Relaxed structures from a DFT study of atomic O adsorbed on Ru(10-15) precovered with 8.9 O per nm²

They can include metastable forms and reference structures, such as a clean host or a free molecule. Learned potentials proposed many of the starting structures, and made any amorphous part.

A slab (O13Ru80), relaxed in rev-vdW-DF2 with the first 40 atoms held:
93
Lattice="12.5651 0 0 -1.1695 10.7792 0 0 0 22.5" pbc="T T F"
Ru 6.883 0.747 6
Ru 6.591 3.442 6
Ru 6.299 6.136 6
Ru 6.006 8.831 6
Ru 0.308 0.034 6.134
Ru 0.016 2.728 6.134
Ru -0.276 5.423 6.134
Ru -0.569 8.118 6.134
Ru 4.544 1.856 6.804
Ru 4.252 4.551 6.804
Ru 3.96 7.246 6.804
Ru 3.667 9.941 6.804
Ru 10.535 1.143 6.937
Ru 10.242 3.838 6.937
Ru 9.95 6.533 6.937
Ru 9.657 9.227 6.937
Ru 2.498 0.271 7.607
Ru 2.205 2.966 7.607
Ru 1.913 5.661 7.607
Ru 1.621 8.355 7.607
Ru 8.196 2.252 7.741
Ru 7.903 4.947 7.741
Ru 7.611 7.642 7.741
Ru 7.318 10.337 7.741
Ru 0.159 1.381 8.411
Ru -0.134 4.075 8.411
Ru -0.426 6.77 8.411
Ru -0.718 9.465 8.411
Ru 6.149 0.667 8.544
Ru 5.857 3.362 8.544
Ru 5.564 6.057 8.544
Ru 5.272 8.752 8.544
Ru 10.385 2.49 9.214
Ru 10.092 5.185 9.214
Ru 9.8 7.88 9.214
Ru 9.508 10.574 9.214
Ru 3.81 1.777 9.348
Ru 3.518 4.471 9.348
Ru 3.225 7.166 9.348
Ru 2.933 9.861 9.348
Ru 8.37 0.909 10.022
Ru 8.041 3.609 9.988
Ru 7.777 6.299 10.005
Ru 7.461 8.979 9.989
Ru 1.773 0.169 10.145
Ru 1.453 2.897 10.11
Ru 1.185 5.548 10.134
Ru 0.87 8.291 10.096
Ru 5.968 2.016 10.814
Ru 5.668 4.692 10.82
Ru 5.368 7.413 10.824
Ru 5.098 10.094 10.81
Ru 11.711 3.985 10.936
Ru 11.409 6.692 10.945
Ru 11.116 9.414 10.932
Ru 11.919 1.29 10.989
Ru 3.953 0.426 11.604
Ru 3.684 3.127 11.627
Ru 3.374 5.809 11.592
Ru 3.1 8.52 11.648
Ru 9.65 2.383 11.722
Ru 8.773 10.533 11.723
Ru 9.393 5.128 11.816
Ru 9.101 7.788 11.818
Ru 1.579 1.488 12.346
Ru 1.054 6.905 12.31
Ru 1.29 4.304 12.441
Ru 0.743 9.658 12.412
Ru 7.54 0.823 12.458
Ru 7.223 3.491 12.507
Ru 6.925 6.206 12.49
Ru 6.633 8.92 12.506
O 9.069 3.631 13.175
Ru 11.651 5.476 13.207
Ru 11.352 7.947 13.208
O 8.463 9.19 13.171
Ru 12.124 0.048 13.291
Ru 11.818 2.59 13.305
O 2.536 2.947 13.257
O 8.697 6.398 13.256
O 1.985 8.326 13.315
Ru 5.37 1.927 13.364
Ru 5.082 4.656 13.378
Ru 4.797 7.321 13.38
Ru 4.495 10.051 13.368
O 10.806 1.168 14.05
O 0.176 4.029 14.143
O -0.4 9.6 14.093
O 11.318 6.682 14.649
O 5.485 0.597 14.734
O 5.138 3.28 14.702
O 4.858 5.98 14.741
O 4.605 8.687 14.706

A slab (O13Ru80), relaxed in rev-vdW-DF2 with the first 40 atoms held:
93
Lattice="12.5651 0 0 -1.1695 10.7792 0 0 0 22.5" pbc="T T F"
Ru 6.883 0.747 6
Ru 6.591 3.442 6
Ru 6.299 6.136 6
Ru 6.006 8.831 6
Ru 0.308 0.034 6.134
Ru 0.016 2.728 6.134
Ru -0.276 5.423 6.134
Ru -0.569 8.118 6.134
Ru 4.544 1.856 6.804
Ru 4.252 4.551 6.804
Ru 3.96 7.246 6.804
Ru 3.667 9.941 6.804
Ru 10.535 1.143 6.937
Ru 10.242 3.838 6.937
Ru 9.95 6.533 6.937
Ru 9.657 9.227 6.937
Ru 2.498 0.271 7.607
Ru 2.205 2.966 7.607
Ru 1.913 5.661 7.607
Ru 1.621 8.355 7.607
Ru 8.196 2.252 7.741
Ru 7.903 4.947 7.741
Ru 7.611 7.642 7.741
Ru 7.318 10.337 7.741
Ru 0.159 1.381 8.411
Ru -0.134 4.075 8.411
Ru -0.426 6.77 8.411
Ru -0.718 9.465 8.411
Ru 6.149 0.667 8.544
Ru 5.857 3.362 8.544
Ru 5.564 6.057 8.544
Ru 5.272 8.752 8.544
Ru 10.385 2.49 9.214
Ru 10.092 5.185 9.214
Ru 9.8 7.88 9.214
Ru 9.508 10.574 9.214
Ru 3.81 1.777 9.348
Ru 3.518 4.471 9.348
Ru 3.225 7.166 9.348
Ru 2.933 9.861 9.348
Ru 8.344 0.89 9.986
Ru 8.07 3.599 10.022
Ru 7.751 6.31 9.991
Ru 7.469 8.993 9.991
Ru 1.778 0.203 10.147
Ru 1.456 2.877 10.107
Ru 1.163 5.588 10.107
Ru 0.904 8.27 10.147
Ru 5.974 2.014 10.805
Ru 5.676 4.708 10.82
Ru 5.388 7.389 10.814
Ru 5.087 10.102 10.812
Ru 11.983 1.306 10.939
Ru 11.398 6.682 10.941
Ru 11.099 9.383 10.917
Ru 11.631 3.988 10.989
Ru 3.945 0.405 11.611
Ru 3.708 3.112 11.629
Ru 3.411 5.839 11.626
Ru 3.066 8.537 11.613
Ru 9.633 2.437 11.728
Ru 9.352 5.07 11.721
Ru 9.109 7.823 11.825
Ru 8.818 10.489 11.829
Ru 1.645 1.548 12.388
Ru 1.287 4.228 12.398
Ru 1.061 6.926 12.386
Ru 0.815 9.631 12.363
Ru 7.515 0.831 12.494
Ru 7.246 3.508 12.459
Ru 6.934 6.189 12.508
Ru 6.651 8.904 12.486
Ru 11.366 8.101 13.148
Ru 11.087 10.695 13.149
O 9.333 1.095 13.195
O 8.775 6.324 13.181
Ru 11.802 2.713 13.287
O 2.612 3.008 13.294
Ru 11.523 5.268 13.287
O 2.318 5.707 13.29
O 8.445 9.1 13.267
Ru 5.384 1.901 13.367
Ru 5.118 4.648 13.378
Ru 4.802 7.377 13.376
Ru 4.471 10.024 13.373
O 10.499 3.863 14.031
O 0.477 1.496 14.07
O -0.092 6.725 14.067
O -0.144 9.527 14.107
O 5.416 0.575 14.736
O 5.238 3.278 14.698
O 4.941 6.005 14.709
O 4.531 8.682 14.74

A slab (O12Ru80), relaxed in rev-vdW-DF2 with the first 40 atoms held:
92
Lattice="12.5651 0 0 -1.1695 10.7792 0 0 0 22.5" pbc="T T F"
Ru 6.883 0.747 6
Ru 6.591 3.442 6
Ru 6.299 6.136 6
Ru 6.006 8.831 6
Ru 0.308 0.034 6.134
Ru 0.016 2.728 6.134
Ru -0.276 5.423 6.134
Ru -0.569 8.118 6.134
Ru 4.544 1.856 6.804
Ru 4.252 4.551 6.804
Ru 3.96 7.246 6.804
Ru 3.667 9.941 6.804
Ru 10.535 1.143 6.937
Ru 10.242 3.838 6.937
Ru 9.95 6.533 6.937
Ru 9.657 9.227 6.937
Ru 2.498 0.271 7.607
Ru 2.205 2.966 7.607
Ru 1.913 5.661 7.607
Ru 1.621 8.355 7.607
Ru 8.196 2.252 7.741
Ru 7.903 4.947 7.741
Ru 7.611 7.642 7.741
Ru 7.318 10.337 7.741
Ru 0.159 1.381 8.411
Ru -0.134 4.075 8.411
Ru -0.426 6.77 8.411
Ru -0.718 9.465 8.411
Ru 6.149 0.667 8.544
Ru 5.857 3.362 8.544
Ru 5.564 6.057 8.544
Ru 5.272 8.752 8.544
Ru 10.385 2.49 9.214
Ru 10.092 5.185 9.214
Ru 9.8 7.88 9.214
Ru 9.508 10.574 9.214
Ru 3.81 1.777 9.348
Ru 3.518 4.471 9.348
Ru 3.225 7.166 9.348
Ru 2.933 9.861 9.348
Ru 8.342 0.892 9.981
Ru 8.081 3.6 10.029
Ru 7.75 6.307 9.985
Ru 7.47 8.993 9.992
Ru 1.464 2.877 10.104
Ru 1.17 5.589 10.103
Ru 1.78 0.206 10.153
Ru 0.906 8.268 10.153
Ru 5.975 2.011 10.806
Ru 5.675 4.709 10.823
Ru 5.388 7.389 10.817
Ru 5.092 10.104 10.812
Ru 11.976 1.29 10.918
Ru 11.663 3.992 10.944
Ru 11.388 6.698 10.92
Ru 11.099 9.383 10.915
Ru 3.945 0.406 11.616
Ru 3.712 3.11 11.634
Ru 3.415 5.841 11.63
Ru 3.065 8.535 11.618
Ru 9.366 5.054 11.745
Ru 9.643 2.454 11.752
Ru 9.115 7.818 11.827
Ru 8.822 10.495 11.832
Ru 1.604 1.537 12.421
Ru 1.276 4.227 12.385
Ru 1.02 6.928 12.419
Ru 0.8 9.63 12.369
Ru 7.536 0.84 12.486
Ru 7.257 3.509 12.457
Ru 6.956 6.185 12.501
Ru 6.654 8.904 12.487
O 9.366 1.109 13.214
Ru 11.832 2.744 13.157
Ru 11.56 5.245 13.157
O 8.807 6.317 13.199
Ru 11.365 8.09 13.156
Ru 11.084 10.706 13.157
O 2.593 3.003 13.282
O 2.297 5.708 13.278
O 8.45 9.1 13.265
Ru 5.391 1.898 13.367
Ru 5.126 4.649 13.379
Ru 4.807 7.375 13.376
Ru 4.476 10.027 13.37
O 0.446 1.516 14.112
O -0.117 6.7 14.109
O -0.162 9.525 14.12
O 5.407 0.571 14.736
O 5.22 3.275 14.695
O 4.916 6.002 14.709
O 4.526 8.681 14.734
